Computed values

r²SCAN+rVV10 gives F-43m GaN(100) on P-4m2 HgCdTe2(001) [zincblende (100)] a work of separation of 1.81 J/m², a shortest distance across of 2.10 Å and an interface dipole of 2.44 eV. r²SCAN+rVV10 with HSE06 band edges gives BiOBr(001) on a SrTiO₃(100) substrate a valence offset (film less substrate) of -1.44 eV and a conduction offset (film less substrate) of -1.98 eV.